DFT results

[RPBE + Boltzmann transport] B19 AuCd (remark: the same calculation in r2SCAN missed its lab check): phonon-limited resistivity at 373 K (along a) = 11.8 μΩ cm, phonon-limited resistivity at 373 K (along b) = 14.3 μΩ cm, phonon-limited resistivity at 373 K (along c) = 14.0 μΩ cm, phonon-limited resistivity at 373 K (averaged over directions) = 13.3 μΩ cm
[LAK on r²SCAN geometries] amorphous InGaZnO4 of low density (5.53 g/cm³), O atom (neighbours Zn at 1.91 Å (which has 4 O), Zn at 1.91 Å (4 O), In at 2.06 Å (4 O); H at 2.27 Å; 2.27 Å from the defect) at interstitial H (charge 0; as H on metal; nearest metals Zn at 1.7 Å, In at 2.4 Å, Zn at 2.7 Å, Zn at 3.0 Å and Zn at 3.8 Å) (remark: a learned potential made the glass; the structure isn't a minimum in HSE06; this form is never the stable one in HSE06): isotropic ¹⁷O hyperfine coupling = -52.9 MHz, principal ¹⁷O hyperfine value (smallest in size) = -33.1 MHz, principal ¹⁷O hyperfine value (middle in size) = -33.7 MHz, principal ¹⁷O hyperfine value (largest in size) = -91.7 MHz